Simulation summary

Task: estimate the WC result for the C_N defect in cubic InN (1/16 substitution).
Answer: computed E_LUMO − E_HOMO 0.000 eV